DFT-LDA predicts that B2 Ga1 N2 P1 [P3m1] (at 5 GPa) has an average volume per atom of 9 Å³ per atom.

DFT (PBEsol) gives Co3 Cu1 [P4/mmm] an average volume per atom of 11 Å³ per atom.